Computed values

DFT-r2SCAN run on CoSn in P63/mmc, (10-10) surface finished: surface energy σ = 1.27 J/m2